Relaxed structures from a DFT study of C on Si's site at the C core of the basal 90° Shockley partial in SiC (P63mc)

They can include metastable forms and reference structures, such as a clean host or a free molecule. Learned potentials proposed many of the starting structures, and made any amorphous part.

The defect in the dipole's cell (C449Si447, charge -2), relaxed in r2SCAN:
896
Lattice="19.5527 -20.1928 -1.5565 17.7566 20.1928 1.5522 0 0 12.3107" pbc="T T T"
C 17.573 -17.966 -0.026
Si 19.368 -17.346 -0.027
C 19.451 -15.45 -0.023
Si 15.939 -14.796 -0.017
Si 21.244 -14.828 -0.027
C 15.969 -12.905 -0.014
C 21.282 -12.923 -0.022
Si 14.206 -12.273 -0.012
Si 19.513 -12.291 -0.018
Si 24.856 -12.323 -0.029
C 14.205 -10.401 -0.01
C 19.521 -10.397 -0.013
C 24.867 -10.405 -0.019
Si 12.429 -9.786 -0.008
Si 17.743 -9.766 -0.01
Si 23.086 -9.762 -0.015
Si 28.433 -9.77 -0.018
C 12.414 -7.916 -0.007
C 17.722 -7.874 -0.006
C 23.077 -7.849 -0.01
C 28.442 -7.837 -0.011
Si 8.884 -7.339 -0.028
Si 14.172 -7.28 -0.003
Si 19.491 -7.243 -0.007
Si 24.859 -7.204 -0.01
Si 30.235 -7.212 -0.019
C 8.89 -5.498 -0.049
C 14.137 -5.407 0.006
C 19.439 -5.352 -0.003
C 24.83 -5.289 -0.003
C 30.26 -5.293 -0.024
Si 10.633 -4.859 -0.004
Si 5.409 -4.806 -0.02
Si 15.878 -4.748 0.004
Si 21.203 -4.708 -0.006
Si 32.081 -4.693 -0.016
Si 26.619 -4.622 0.03
C 10.628 -3.022 0.015
C 5.481 -2.948 -0.015
C 15.787 -2.859 0.015
C 21.089 -2.812 -0.008
C 32.159 -2.787 -0.023
Si 14.001 -2.252 0.024
Si 3.795 -2.231 -0.003
Si 19.267 -2.199 0
Si 24.642 -2.117 0.013
Si 30.374 -2.11 -0.033
C 19.06 -0.313 0.003
C 36.005 -0.305 -0.021
Si 5.945 0.2 0.036
C 26.564 -2.686 0.09
C 13.815 -0.366 0.052
C 4.019 -0.347 0.068
Si 12.021 0.225 0.113
Si 27.168 0.538 0.37
Si 9.416 0.228 1.207
C 8.07 -3.014 1.378
Si 25.078 0.536 1.405
C 8.977 2.101 1.43
C 20.219 -17.979 1.515
Si 22.033 -17.363 1.511
C 22.115 -15.463 1.512
C 16.804 -15.433 1.52
Si 23.92 -14.857 1.502
Si 18.585 -14.811 1.517
C 13.325 -12.882 1.527
C 18.622 -12.913 1.521
C 23.953 -12.941 1.511
Si 16.857 -12.282 1.524
Si 22.18 -12.301 1.517
C 11.549 -10.408 1.531
C 16.86 -10.399 1.527
C 22.191 -10.397 1.523
C 27.539 -10.417 1.519
Si 9.772 -9.798 1.528
Si 15.084 -9.775 1.53
Si 20.41 -9.765 1.526
Si 25.761 -9.763 1.521
C 9.765 -7.936 1.52
C 15.065 -7.894 1.534
C 20.393 -7.864 1.531
C 25.762 -7.837 1.528
Si 11.527 -7.312 1.533
Si 16.825 -7.256 1.534
Si 22.169 -7.229 1.53
Si 27.549 -7.194 1.533
C 6.259 -5.457 1.518
C 11.507 -5.452 1.54
C 16.777 -5.372 1.541
C 22.121 -5.333 1.533
C 27.557 -5.272 1.545
Si 8.029 -4.858 1.465
Si 13.24 -4.78 1.541
Si 18.529 -4.727 1.538
Si 23.893 -4.679 1.534
Si 29.384 -4.66 1.53
C 2.878 -2.873 1.528
C 18.419 -2.834 1.542
C 23.777 -2.783 1.537
C 29.452 -2.762 1.529
Si 6.365 -2.353 1.513
Si 11.388 -2.3 1.547
Si 21.94 -2.176 1.536
Si 33.116 -2.176 1.519
C 1.316 -0.317 1.537
C 21.694 -0.293 1.534
C 33.352 -0.282 1.491
Si 3.129 0.299 1.541
Si 19.893 0.328 1.546
Si 35.155 0.334 1.508
Si 29.923 0.394 1.52
C 3.344 2.194 1.531
C 19.726 2.221 1.547
Si 5.186 2.776 1.51
Si 10.758 2.752 1.527
Si 21.468 2.866 1.542
Si 31.856 2.894 1.538
C 5.248 4.687 1.517
C 10.692 4.657 1.535
C 16.071 4.712 1.547
C 21.397 4.751 1.547
C 31.919 4.78 1.539
Si 7.061 5.276 1.492
Si 12.47 5.309 1.543
Si 17.838 5.355 1.545
Si 28.425 5.461 1.547
C 7.08 7.213 1.518
C 12.446 7.223 1.541
C 17.8 7.251 1.544
C 23.12 7.286 1.548
C 28.425 7.325 1.543
Si 10.653 7.842 1.537
Si 16.014 7.868 1.544
Si 21.343 7.892 1.544
Si 26.651 7.923 1.55
C 10.658 9.765 1.54
C 16.008 9.763 1.543
C 21.331 9.768 1.541
C 26.645 9.782 1.542
Si 14.23 10.398 1.542
Si 19.559 10.399 1.542
Si 24.868 10.394 1.541
C 14.252 12.306 1.544
C 19.573 12.286 1.541
C 24.867 12.258 1.535
Si 16.043 12.929 1.542
Si 21.349 12.905 1.538
C 16.096 14.822 1.542
C 21.388 14.778 1.537
Si 17.896 15.452 1.54
C 18.003 17.345 1.54
Si 16.258 17.993 1.54
C 13.168 -2.893 1.556
Si 16.615 -2.216 1.554
Si 27.661 -2.095 1.606
C 11.162 -0.418 1.625
C 16.404 -0.332 1.572
Si 14.581 0.284 1.604
C 14.392 2.178 1.566
C 30.08 2.288 1.555
C 24.91 2.387 1.552
Si 16.156 2.82 1.555
Si 26.661 2.994 1.602
C 26.664 4.849 1.573
Si 23.147 5.408 1.552
C 6.735 -0.522 1.723
C 28.152 -0.24 1.736
C 8.264 -0.516 2.457
Si 8.798 -2.339 2.923
C 8.876 -5.469 3.033
Si 24.684 -2.121 3.045
C 30.815 -0.25 3.01
C 24.411 -0.238 3.002
Si 32.56 0.359 3.044
C 6.058 2.134 3.041
Si 7.936 2.71 2.969
C 7.952 4.637 3.022
C 17.568 -17.965 3.056
Si 19.365 -17.344 3.056
C 19.45 -15.448 3.057
Si 15.949 -14.783 3.061
Si 21.243 -14.826 3.054
C 15.976 -12.897 3.064
C 21.282 -12.921 3.057
Si 14.208 -12.275 3.067
Si 19.512 -12.291 3.061
Si 24.855 -12.321 3.052
C 14.206 -10.403 3.069
C 19.521 -10.397 3.065
C 24.867 -10.404 3.06
Si 12.43 -9.788 3.068
Si 17.742 -9.768 3.068
Si 23.086 -9.762 3.063
Si 28.432 -9.771 3.062
C 12.417 -7.921 3.067
C 17.722 -7.875 3.072
C 23.077 -7.848 3.067
C 28.441 -7.837 3.072
Si 8.881 -7.324 3.054
Si 14.172 -7.279 3.071
Si 19.49 -7.243 3.071
Si 24.86 -7.205 3.067
Si 30.235 -7.212 3.073
C 14.134 -5.404 3.075
C 19.438 -5.354 3.076
C 24.833 -5.293 3.069
C 30.261 -5.293 3.081
Si 5.411 -4.809 3.062
Si 10.614 -4.817 3.064
Si 15.873 -4.744 3.079
Si 21.201 -4.71 3.073
Si 32.088 -4.701 3.07
Si 26.622 -4.625 3.074
C 5.488 -2.938 3.064
C 10.57 -2.93 3.075
C 15.772 -2.853 3.088
C 21.084 -2.817 3.075
C 32.179 -2.805 3.072
C 26.572 -2.691 3.078
Si 3.779 -2.244 3.062
Si 13.974 -2.244 3.1
Si 19.265 -2.2 3.081
Si 30.412 -2.114 3.065
C 3.946 -0.348 3.077
C 19.051 -0.316 3.081
C 35.978 -0.303 3.061
Si 5.747 0.237 3.092
Si 0.479 0.32 3.071
Si 17.248 0.31 3.099
Si 22.554 0.36 3.052
C 11.663 2.12 3.103
C 17.074 2.204 3.092
C 22.355 2.247 3.084
C 32.706 2.254 3.07
C 27.524 2.378 3.147
Si 13.45 2.776 3.102
Si 18.825 2.843 3.085
Si 24.07 2.932 3.102
Si 34.484 2.869 3.067
Si 29.275 3 3.09
C 13.378 4.678 3.086
C 18.743 4.731 3.084
C 24.031 4.803 3.102
C 29.298 4.852 3.081
Si 9.756 5.268 3.067
Si 15.155 5.331 3.086
Si 20.501 5.376 3.084
Si 25.782 5.449 3.108
Si 31.069 5.438 3.079
C 9.758 7.201 3.075
C 15.123 7.236 3.083
C 20.465 7.264 3.083
C 25.771 7.315 3.093
Si 7.977 7.849 3.064
Si 13.332 7.854 3.083
Si 18.684 7.879 3.083
Si 23.995 7.91 3.087
Si 29.31 7.923 3.083
C 13.332 9.763 3.082
C 18.673 9.765 3.081
C 23.985 9.774 3.081
Si 11.552 10.411 3.08
Si 16.899 10.398 3.081
Si 22.213 10.397 3.081
C 11.568 12.338 3.083
C 16.919 12.295 3.081
C 22.219 12.273 3.078
Si 13.367 12.947 3.081
Si 18.702 12.92 3.08
Si 23.994 12.878 3.075
C 13.411 14.848 3.081
C 18.752 14.806 3.08
Si 20.541 15.432 3.076
Si 15.223 15.465 3.08
C 15.324 17.363 3.078
Si 18.907 17.98 3.081
C 13.702 -0.365 3.156
Si 11.808 0.218 3.221
Si 27.874 0.564 3.441
Si 8.304 0.206 4.295
C 8.049 -2.993 4.521
Si 29.968 0.54 4.469
C 8.78 2.079 4.506
C 20.224 -17.979 4.592
C 22.117 -15.465 4.591
C 16.802 -15.435 4.599
Si 23.922 -14.858 4.588
Si 18.585 -14.812 4.598
C 13.321 -12.887 4.606
C 18.622 -12.914 4.6
C 23.954 -12.942 4.592
Si 16.857 -12.282 4.604
Si 22.181 -12.301 4.597
C 11.548 -10.405 4.607
C 16.86 -10.398 4.607
C 22.192 -10.397 4.601
C 27.538 -10.419 4.599
Si 9.771 -9.793 4.606
Si 15.084 -9.772 4.607
Si 20.411 -9.764 4.604
Si 25.761 -9.763 4.6
C 9.762 -7.929 4.597
C 15.063 -7.891 4.61
C 20.395 -7.862 4.609
C 25.761 -7.835 4.606
Si 11.527 -7.312 4.598
Si 16.824 -7.255 4.611
Si 22.171 -7.227 4.608
Si 27.545 -7.186 4.611
C 6.257 -5.454 4.598
C 11.507 -5.453 4.595
C 16.774 -5.371 4.616
C 22.128 -5.328 4.61
C 27.534 -5.248 4.624
Si 8.017 -4.845 4.57
Si 13.244 -4.79 4.615
Si 18.526 -4.726 4.615
Si 23.905 -4.672 4.607
Si 29.339 -4.609 4.606
C 2.885 -2.866 4.606
C 13.178 -2.913 4.626
C 18.413 -2.834 4.619
C 23.812 -2.768 4.6
C 29.335 -2.634 4.602
Si 11.402 -2.351 4.646
Si 6.364 -2.282 4.597
Si 16.608 -2.216 4.627
Si 21.951 -2.174 4.606
Si 33.125 -2.176 4.603
C 6.544 -0.391 4.631
C 1.321 -0.317 4.609
C 16.404 -0.331 4.635
C 21.696 -0.293 4.583
C 33.351 -0.284 4.6
Si 3.135 0.299 4.62
Si 19.894 0.328 4.608
Si 35.15 0.335 4.607
Si 25.119 0.387 4.601
C 3.346 2.194 4.604
C 14.395 2.178 4.636
C 19.723 2.22 4.622
C 24.957 2.286 4.633
C 30.138 2.39 4.618
Si 10.667 2.669 4.613
Si 5.185 2.787 4.595
Si 16.156 2.82 4.63
Si 21.462 2.867 4.62
Si 31.89 2.936 4.612
C 10.65 4.612 4.614
C 5.247 4.694 4.596
C 16.072 4.712 4.624
C 21.395 4.752 4.623
C 26.662 4.835 4.649
C 31.939 4.809 4.615
Si 7.059 5.286 4.582
Si 12.446 5.285 4.621
Si 17.839 5.355 4.623
Si 23.141 5.421 4.629
Si 28.425 5.451 4.63
C 7.079 7.218 4.601
C 12.435 7.209 4.619
C 17.8 7.251 4.622
C 23.116 7.294 4.626
C 28.425 7.318 4.624
Si 10.65 7.843 4.616
Si 16.013 7.867 4.622
Si 21.34 7.895 4.623
Si 26.652 7.922 4.629
C 10.657 9.766 4.618
C 16.008 9.763 4.62
C 21.329 9.769 4.62
C 26.645 9.781 4.621
Si 14.23 10.4 4.62
Si 19.559 10.4 4.62
Si 24.87 10.394 4.62
C 14.251 12.308 4.621
C 19.572 12.287 4.619
C 24.868 12.259 4.615
Si 16.042 12.929 4.62
Si 21.349 12.904 4.617
C 16.094 14.822 4.62
C 21.388 14.779 4.615
Si 17.893 15.451 4.619
C 17.994 17.346 4.62
Si 16.248 17.993 4.619
Si 27.38 -2.067 4.672
Si 14.581 0.282 4.661
Si 26.667 2.975 4.675
C 26.894 -0.234 4.798
C 10.99 -0.525 4.852
C 9.436 -0.566 5.508
Si 8.979 -2.348 5.997
C 17.575 -17.966 6.133
Si 19.372 -17.346 6.135
C 19.453 -15.45 6.135
Si 15.939 -14.795 6.138
Si 21.246 -14.83 6.134
C 15.969 -12.905 6.141
C 21.283 -12.924 6.136
Si 14.205 -12.273 6.143
Si 19.514 -12.291 6.139
Si 24.856 -12.324 6.133
C 14.204 -10.401 6.145
C 19.521 -10.398 6.142
C 24.867 -10.406 6.138
Si 12.429 -9.784 6.145
Si 17.743 -9.766 6.145
Si 23.086 -9.763 6.141
Si 28.433 -9.771 6.138
C 12.413 -7.915 6.143
C 17.722 -7.874 6.149
C 23.078 -7.849 6.146
C 28.442 -7.838 6.145
Si 8.879 -7.32 6.136
Si 14.17 -7.279 6.149
Si 19.49 -7.243 6.148
Si 24.859 -7.204 6.146
Si 30.235 -7.212 6.136
C 8.884 -5.466 6.119
C 30.259 -5.293 6.132
Si 5.421 -4.782 6.136
Si 21.202 -4.708 6.149
Si 32.081 -4.693 6.14
C 5.505 -2.908 6.133
C 21.088 -2.812 6.147
C 32.159 -2.786 6.133
Si 3.792 -2.227 6.146
Si 30.373 -2.11 6.123
C 24.234 -0.262 6.105
C 35.998 -0.305 6.138
C 30.636 -0.217 6.076
Si 22.49 0.351 6.132
Si 32.492 0.37 6.119
C 6.056 2.157 6.136
C 32.694 2.256 6.15
Si 7.916 2.706 6.086
Si 2.486 2.828 6.149
C 7.949 4.637 6.122
Si 9.751 5.263 6.149
Si 7.977 7.847 6.147
C 14.132 -5.406 6.155
C 19.438 -5.352 6.151
C 24.83 -5.29 6.152
Si 10.645 -4.87 6.151
Si 15.872 -4.746 6.156
Si 26.619 -4.622 6.185
C 10.656 -3.05 6.165
C 15.773 -2.857 6.164
C 26.564 -2.687 6.245
Si 13.978 -2.25 6.174
Si 19.266 -2.198 6.155
Si 24.643 -2.117 6.168
C 13.76 -0.367 6.195
C 3.969 -0.335 6.15
C 19.059 -0.313 6.158
Si 0.49 0.32 6.15
Si 5.818 0.256 6.188
Si 17.239 0.309 6.174
C 11.673 2.112 6.157
C 17.07 2.202 6.169
C 22.347 2.246 6.154
C 27.513 2.355 6.226
Si 13.448 2.779 6.164
Si 18.824 2.84 6.163
Si 24.065 2.936 6.156
Si 29.267 2.948 6.173
Si 34.48 2.866 6.15
C 13.378 4.679 6.16
C 18.742 4.729 6.162
C 24.028 4.805 6.16
C 29.292 4.821 6.167
Si 15.154 5.331 6.16
Si 20.5 5.375 6.163
Si 25.782 5.447 6.181
Si 31.062 5.427 6.157
C 9.758 7.2 6.153
C 15.123 7.235 6.159
C 20.465 7.264 6.162
C 25.77 7.314 6.169
Si 13.331 7.849 6.158
Si 18.683 7.879 6.161
Si 23.995 7.911 6.165
Si 29.309 7.926 6.16
C 13.333 9.759 6.158
C 18.674 9.766 6.16
C 23.985 9.775 6.16
Si 11.554 10.406 6.158
Si 16.9 10.398 6.159
Si 22.213 10.398 6.159
C 11.574 12.326 6.161
C 16.92 12.296 6.159
C 22.219 12.274 6.156
Si 13.369 12.944 6.161
Si 18.703 12.922 6.158
Si 23.993 12.88 6.154
C 13.416 14.844 6.163
C 18.754 14.809 6.158
Si 20.544 15.436 6.156
Si 15.225 15.464 6.16
C 15.329 17.362 6.161
Si 18.908 17.981 6.159
Si 11.924 0.213 6.27
Si 27.168 0.538 6.525
Si 9.053 0.181 7.513
C 8.142 -2.893 7.617
C 6.681 -0.405 7.638
C 33.353 -0.282 7.649
Si 25.078 0.536 7.56
C 8.908 2.093 7.578
C 20.229 -17.981 7.675
C 22.119 -15.47 7.673
C 16.804 -15.433 7.675
Si 23.925 -14.865 7.67
Si 18.585 -14.811 7.673
C 13.324 -12.881 7.682
C 18.622 -12.913 7.676
C 23.953 -12.946 7.672
Si 16.857 -12.282 7.679
Si 22.181 -12.303 7.675
C 11.548 -10.406 7.685
C 16.86 -10.398 7.682
C 22.192 -10.398 7.679
C 27.541 -10.418 7.677
Si 9.771 -9.794 7.683
Si 15.084 -9.774 7.685
Si 20.41 -9.765 7.682
Si 25.762 -9.764 7.678
C 9.765 -7.932 7.674
C 15.064 -7.893 7.687
C 20.393 -7.864 7.686
C 25.763 -7.837 7.683
Si 11.531 -7.317 7.689
Si 16.824 -7.256 7.688
Si 22.169 -7.23 7.685
Si 27.55 -7.195 7.688
C 11.514 -5.465 7.696
C 6.285 -5.422 7.669
C 16.775 -5.372 7.693
C 22.12 -5.333 7.688
C 27.557 -5.272 7.701
Si 8.056 -4.787 7.656
Si 13.242 -4.783 7.696
Si 18.527 -4.727 7.691
Si 23.893 -4.679 7.689
Si 29.384 -4.66 7.685
C 2.888 -2.864 7.68
C 13.174 -2.903 7.711
C 18.415 -2.834 7.694
C 23.777 -2.783 7.692
C 29.452 -2.762 7.685
Si 11.391 -2.303 7.71
Si 6.419 -2.238 7.654
Si 16.608 -2.217 7.704
Si 21.939 -2.176 7.691
Si 33.116 -2.175 7.676
C 1.327 -0.315 7.687
C 16.393 -0.333 7.718
C 21.694 -0.293 7.689
Si 3.15 0.296 7.693
Si 14.557 0.275 7.746
Si 19.893 0.327 7.7
Si 35.158 0.334 7.67
Si 29.923 0.394 7.676
C 3.35 2.194 7.686
C 14.384 2.171 7.71
C 19.727 2.22 7.701
C 30.08 2.288 7.711
C 24.91 2.388 7.708
Si 10.718 2.707 7.681
Si 5.19 2.778 7.687
Si 16.149 2.815 7.706
Si 21.468 2.866 7.698
Si 31.856 2.894 7.694
C 10.677 4.633 7.689
C 5.249 4.69 7.684
C 16.068 4.708 7.7
C 21.397 4.751 7.702
C 26.664 4.849 7.729
C 31.919 4.78 7.694
Si 7.061 5.277 7.673
Si 12.458 5.295 7.698
Si 17.836 5.353 7.7
Si 23.147 5.408 7.708
Si 28.425 5.462 7.702
C 7.08 7.213 7.685
C 12.441 7.214 7.697
C 17.799 7.25 7.699
C 23.12 7.286 7.704
C 28.425 7.326 7.699
Si 10.652 7.84 7.694
Si 16.012 7.866 7.699
Si 21.343 7.894 7.701
Si 26.651 7.924 7.705
C 10.658 9.764 7.696
C 16.008 9.762 7.698
C 21.332 9.771 7.699
C 26.644 9.783 7.698
Si 14.229 10.397 7.698
Si 19.561 10.402 7.698
Si 24.869 10.398 7.698
C 14.252 12.305 7.699
C 19.577 12.291 7.697
C 24.869 12.263 7.692
Si 16.042 12.929 7.698
Si 21.355 12.913 7.695
C 16.095 14.822 7.698
C 21.398 14.79 7.694
Si 17.895 15.452 7.698
C 17.999 17.346 7.699
Si 16.255 17.993 7.698
Si 27.661 -2.095 7.761
C 11.103 -0.453 7.762
Si 26.661 2.994 7.757
C 28.152 -0.24 7.891
Si 7.949 2.65 9.148
C 17.57 -17.965 9.211
Si 19.368 -17.345 9.21
C 19.45 -15.449 9.212
Si 15.949 -14.782 9.216
Si 21.243 -14.829 9.209
C 15.975 -12.897 9.219
C 21.281 -12.923 9.212
Si 14.208 -12.275 9.222
Si 19.512 -12.291 9.216
Si 24.858 -12.325 9.208
C 14.206 -10.403 9.224
C 19.52 -10.398 9.22
C 24.869 -10.406 9.216
Si 12.431 -9.789 9.225
Si 17.742 -9.768 9.223
Si 23.087 -9.763 9.218
Si 28.434 -9.77 9.218
C 12.419 -7.923 9.225
C 17.721 -7.875 9.227
C 23.078 -7.849 9.223
C 28.442 -7.837 9.227
Si 8.885 -7.317 9.208
Si 14.173 -7.281 9.226
Si 19.489 -7.244 9.226
Si 24.86 -7.205 9.222
Si 30.235 -7.212 9.228
C 8.891 -5.462 9.196
C 14.137 -5.409 9.231
C 19.437 -5.354 9.23
C 24.833 -5.293 9.224
C 30.262 -5.293 9.236
Si 5.426 -4.778 9.204
Si 10.637 -4.828 9.23
Si 15.874 -4.746 9.234
Si 21.2 -4.71 9.227
Si 32.088 -4.7 9.225
Si 26.622 -4.625 9.23
C 5.517 -2.918 9.185
C 15.777 -2.856 9.243
C 21.082 -2.817 9.229
C 32.179 -2.805 9.228
C 26.572 -2.69 9.233
Si 8.92 -2.252 9.225
Si 3.812 -2.223 9.21
Si 19.263 -2.2 9.234
Si 24.683 -2.121 9.2
Si 30.412 -2.114 9.221
C 4.003 -0.34 9.203
C 19.048 -0.316 9.232
C 30.815 -0.25 9.166
C 35.994 -0.303 9.22
C 24.411 -0.238 9.157
Si 5.906 0.209 9.235
Si 0.506 0.317 9.233
Si 17.243 0.308 9.246
Si 22.554 0.36 9.207
Si 32.56 0.359 9.201
C 6.092 2.126 9.209
C 11.667 2.1 9.244
C 17.072 2.202 9.242
C 22.355 2.247 9.239
C 32.706 2.255 9.226
Si 2.495 2.819 9.232
Si 13.447 2.764 9.247
Si 18.823 2.842 9.238
Si 34.484 2.869 9.223
Si 29.275 3 9.246
C 7.967 4.604 9.201
C 13.377 4.67 9.238
C 18.742 4.73 9.238
C 29.298 4.853 9.236
Si 9.759 5.254 9.225
Si 15.153 5.327 9.239
Si 20.5 5.376 9.239
Si 31.069 5.438 9.234
C 9.759 7.194 9.232
C 15.122 7.234 9.238
C 20.465 7.265 9.239
C 25.77 7.315 9.248
Si 7.979 7.846 9.226
Si 13.331 7.851 9.236
Si 18.684 7.88 9.237
Si 23.995 7.913 9.242
Si 29.309 7.925 9.238
C 13.332 9.761 9.237
C 18.674 9.767 9.236
C 23.986 9.777 9.237
Si 11.553 10.41 9.235
Si 16.9 10.399 9.236
Si 22.217 10.406 9.236
C 11.568 12.338 9.238
C 16.921 12.297 9.236
C 22.229 12.286 9.233
Si 13.367 12.947 9.236
Si 18.705 12.924 9.235
Si 24.006 12.902 9.229
C 13.411 14.848 9.236
C 18.757 14.81 9.235
Si 20.547 15.442 9.233
Si 15.224 15.466 9.237
C 15.324 17.364 9.236
Si 18.915 17.983 9.237
C 10.634 -2.969 9.261
Si 13.98 -2.248 9.253
C 8.928 -0.352 9.286
C 13.706 -0.372 9.302
Si 11.788 0.187 9.349
C 27.524 2.378 9.303
Si 24.07 2.932 9.258
C 24.031 4.803 9.257
Si 25.782 5.45 9.263
Si 27.873 0.565 9.597
C 8.971 0.36 10.455
Si 29.967 0.54 10.624
C 8.897 1.93 10.643
C 20.227 -17.981 10.745
C 22.117 -15.468 10.744
Si 23.923 -14.864 10.736
C 23.952 -12.945 10.744
Si 22.18 -12.302 10.75
C 9.768 -7.937 10.747
C 6.261 -5.446 10.748
Si 8.028 -4.837 10.729
C 8.053 -2.991 10.687
C 21.695 -0.294 10.738
Si 7.069 5.265 10.741
C 16.801 -15.435 10.754
Si 18.583 -14.812 10.752
C 13.322 -12.888 10.761
C 18.621 -12.914 10.755
Si 16.857 -12.282 10.759
C 11.55 -10.407 10.763
C 16.86 -10.398 10.762
C 22.192 -10.398 10.756
C 27.54 -10.418 10.752
Si 9.773 -9.798 10.758
Si 15.084 -9.773 10.763
Si 20.411 -9.764 10.759
Si 25.762 -9.763 10.755
C 15.064 -7.891 10.767
C 20.394 -7.862 10.764
C 25.762 -7.835 10.761
Si 11.53 -7.314 10.76
Si 16.824 -7.256 10.767
Si 22.171 -7.227 10.762
Si 27.545 -7.185 10.766
C 11.517 -5.458 10.765
C 16.775 -5.372 10.772
C 22.127 -5.328 10.765
C 27.534 -5.248 10.779
Si 13.255 -4.796 10.776
Si 18.527 -4.727 10.77
Si 23.904 -4.672 10.762
Si 29.339 -4.609 10.762
C 2.9 -2.861 10.756
C 13.209 -2.922 10.796
C 18.416 -2.835 10.774
C 23.811 -2.768 10.755
C 29.335 -2.634 10.757
Si 11.444 -2.365 10.821
Si 6.348 -2.272 10.755
Si 16.613 -2.218 10.781
Si 21.95 -2.174 10.76
Si 33.127 -2.176 10.757
Si 27.38 -2.067 10.827
C 6.433 -0.494 10.805
C 1.366 -0.318 10.771
C 16.411 -0.333 10.787
C 33.354 -0.284 10.755
Si 3.221 0.281 10.781
Si 14.592 0.281 10.803
Si 19.891 0.327 10.761
Si 35.156 0.335 10.761
Si 25.118 0.387 10.756
C 3.375 2.181 10.769
C 14.401 2.176 10.786
C 19.721 2.22 10.776
C 24.957 2.286 10.789
C 30.138 2.391 10.773
Si 10.72 2.669 10.764
Si 5.221 2.75 10.76
Si 16.159 2.82 10.781
Si 21.461 2.866 10.775
Si 31.889 2.937 10.767
Si 26.667 2.975 10.83
C 10.667 4.609 10.77
C 5.258 4.674 10.76
C 16.074 4.711 10.778
C 21.394 4.752 10.778
C 26.662 4.836 10.804
C 31.938 4.809 10.77
Si 12.456 5.286 10.774
Si 17.839 5.355 10.777
Si 23.14 5.421 10.783
Si 28.425 5.451 10.786
C 7.082 7.207 10.759
C 12.438 7.209 10.775
C 17.801 7.251 10.776
C 23.116 7.294 10.78
C 28.425 7.319 10.779
Si 10.652 7.84 10.77
Si 16.014 7.868 10.775
Si 21.341 7.897 10.777
Si 26.651 7.923 10.783
C 10.658 9.765 10.773
C 16.008 9.763 10.774
C 21.331 9.773 10.774
C 26.645 9.781 10.775
Si 14.23 10.4 10.774
Si 19.561 10.403 10.775
Si 24.871 10.399 10.774
C 14.252 12.308 10.775
C 19.577 12.291 10.773
C 24.872 12.267 10.768
Si 16.043 12.93 10.774
Si 21.355 12.915 10.772
C 16.096 14.823 10.774
C 21.4 14.79 10.768
Si 17.897 15.454 10.774
C 18.002 17.349 10.775
Si 16.255 17.994 10.775
C 11.112 -0.54 11.045
C 26.893 -0.233 10.954
C 9.54 -0.405 11.648
Si 8.942 -2.304 12.129
C 30.636 -0.217 12.23
Si 7.973 2.634 12.225
C 24.233 -0.262 12.26
Si 0.503 0.317 12.298
Si 17.241 0.309 12.33
Si 22.489 0.35 12.287
Si 32.492 0.37 12.272
C 6.107 2.115 12.313
C 11.713 2.119 12.32
C 17.07 2.203 12.325
C 22.346 2.246 12.309
C 32.693 2.256 12.304
Si 2.491 2.822 12.298
Si 13.475 2.789 12.322
Si 18.824 2.84 12.318
Si 24.064 2.936 12.311
Si 29.266 2.948 12.328
Si 34.479 2.866 12.303
C 7.972 4.597 12.262
C 13.389 4.686 12.316
C 18.743 4.729 12.317
C 24.028 4.805 12.315
C 29.292 4.821 12.322
Si 9.761 5.26 12.298
Si 15.162 5.335 12.315
Si 20.501 5.375 12.317
Si 25.782 5.447 12.336
Si 31.062 5.427 12.312
C 9.759 7.197 12.307
C 15.127 7.238 12.314
C 20.465 7.264 12.316
C 25.77 7.314 12.324
Si 7.979 7.848 12.298
Si 13.335 7.853 12.312
Si 18.684 7.88 12.315
Si 23.995 7.911 12.319
Si 29.31 7.925 12.316
C 13.335 9.761 12.312
C 18.674 9.766 12.313
C 23.986 9.776 12.313
Si 11.555 10.407 12.312
Si 16.9 10.399 12.314
Si 22.214 10.4 12.313
C 11.574 12.327 12.316
C 16.921 12.297 12.313
C 22.221 12.277 12.31
Si 13.37 12.944 12.316
Si 18.705 12.924 12.312
Si 23.995 12.887 12.306
C 13.417 14.844 12.318
C 18.758 14.811 12.311
Si 20.551 15.442 12.308
Si 15.227 15.464 12.315
C 15.331 17.362 12.315
Si 18.925 17.983 12.313
C 27.512 2.355 12.382
